DFT results

Sr2Fe2As3P (Pm) by DFT (r2SCAN) => site magnetic moment (max.) 2.79 μB, magnetisation μ<sub>0M</sub> 0.00 T, absolute value of the spin polarization at E<sub>F</sub> 0.00 %, ferromagnetic stabilization energy relative to the lowest competing magnetic order -300 meV per magnetic atom
Cu<sub>3</sub>K<sub>2</sub>O<sub>4</sub> (C2/m, monoclinic) by r2SCAN+U => site magnetic moment (max.) 0.61 μB, magnetisation μ<sub>0M</sub> 0.00 T, ferromagnetic stabilization energy relative to the lowest competing magnetic order -14 meV per magnetic atom
Sc<sub>2</sub>CuO<sub>4</sub> (P2<sub>1</sub>/c, monoclinic) by DFT (r2SCAN) (remark: the magnetic order is undecided) => site magnetic moment (max.) 0.65 μB, magnetisation μ<sub>0M</sub> 0.15 T, ferromagnetic stabilization energy relative to the lowest competing magnetic order 0.0 meV per magnetic atom
V3Se5 (P-1) by r2SCAN+rVV10 => site magnetic moment (max.) 1.93 μB, magnetisation μ<sub>0M</sub> 0.36 T, absolute value of the spin polarization at E<sub>F</sub> 97 %, ferromagnetic stabilization energy relative to the lowest competing magnetic order 16 meV per magnetic atom
RhCo<sub>2</sub>Si (P-3m1, trigonal) by DFT (r2SCAN) => site magnetic moment (max.) 1.87 μB, magnetisation μ<sub>0M</sub> 0.00 T, absolute value of the spin polarization at E<sub>F</sub> 0.00 %, ferromagnetic stabilization energy relative to the lowest competing magnetic order -5 meV per magnetic atom
Cr<sub>3</sub>LaAs<sub>3</sub> (P2<sub>1</sub>/m, monoclinic) by r2SCAN+rVV10 => site magnetic moment (max.) 3.44 μB, magnetisation μ<sub>0M</sub> 0.00 T, absolute value of the spin polarization at E<sub>F</sub> 0.00 %, ferromagnetic stabilization energy relative to the lowest competing magnetic order -105 meV per magnetic atom
CoLaSi<sub>2</sub> (Cmcm, orthorhombic) by DFT (r2SCAN) (remark: the magnetic order is undecided) => site magnetic moment (max.) 0.55 μB, magnetisation μ<sub>0M</sub> 0.00 T, absolute value of the spin polarization at E<sub>F</sub> 0.00 %, ferromagnetic stabilization energy relative to the lowest competing magnetic order -2 meV per magnetic atom
MgNi2Pd9Te2 (Pm) by DFT (r2SCAN) (remark: the magnetic order is undecided) => site magnetic moment (max.) 1.20 μB, magnetisation μ<sub>0M</sub> 0.15 T, absolute value of the spin polarization at E<sub>F</sub> 42 %, ferromagnetic stabilization energy relative to the lowest competing magnetic order 1 meV per magnetic atom
CaFe2As2 (I4/mmm) by DFT (r2SCAN) => site magnetic moment (max.) 2.80 μB, magnetisation μ<sub>0M</sub> 0.00 T, absolute value of the spin polarization at E<sub>F</sub> 0.00 %, ferromagnetic stabilization energy relative to the lowest competing magnetic order -140.5 meV per magnetic atom [experiment: ordered moment 0.8 μB (for Fe)]
Cr2Si5O12 (C2/m) by r2SCAN+U => site magnetic moment (max.) 2.93 μB, magnetisation μ<sub>0M</sub> 0.00 T
V13O16 (C2) by DFT (r2SCAN) => site magnetic moment (max.) 1.99 μB, magnetisation μ<sub>0M</sub> 0.00 T, ferromagnetic stabilization energy relative to the lowest competing magnetic order -226 meV per magnetic atom
Ti4RuGe (P21/m) by DFT (r2SCAN) (remark: the magnetic order is undecided) => site magnetic moment (max.) 0.25 μB, magnetisation μ<sub>0M</sub> 0.00 T, absolute value of the spin polarization at E<sub>F</sub> 0.00 %, ferromagnetic stabilization energy relative to the lowest competing magnetic order -3 meV per magnetic atom